Computed values

* YNiAlSi [Cmcm], (111) surface, no spin: r2SCAN electron work function 4.0 eV
* LuScTe2 [P-3m1, #164], (10-12)-oriented surface: r²SCAN+rVV10 electron work function 3.0 eV
* FeB-type HfB, (2 1 0)-oriented surface: r2SCAN electron work function 3.9 eV
* B2 FeCo [Pm-3m], (210) surface: r2SCAN electron work function 4.3 eV